Computed values

At the HSE06 level, Ga at the Si position in RhV6Si (Pm-3) (1 in 4) shows a substitution energy of 0.9 eV.
At the r²SCAN level, Zr at the Nb position in SnNb2Ti (P42/mmc) (1 in 16) shows a substitution energy of -0.1 eV.
According to PBEsol, In at the La position (site 1 of 4) in H-type La2Si2O7 (1 in 8) has a substitution energy of 6.5 eV.
At the r2SCAN+rVV10+SOC level, Ga at the Hg position in HgCuAgGeSe4 (I-4) (1 in 4) (remark: doubtful: it includes the strain energy of another functional's geometry) shows a substitution energy of -0.2 eV.